First-principles data

Q: What does hybrid DFT (HSE06) give for the (010) surface of YWB4 [Pbam] (17.4 Å film)?
A: The calculated band gap is 0.00 eV.

Q: What does TASK give for the (100) surface of HfLa4As5 [No. 79] (18.8 Å film)?
A: The calculated band gap is 0.00 eV.

Task: estimate the HSEsol result for the (110) surface of InCuPtMg [No. 216] (9.0 Å film).
Answer: calculated band gap 0.00 eV

Q: What does DFT-PBEsol give for Ga4NiRh2La [No. 166]?
A: The calculated band gap is 0.00 eV.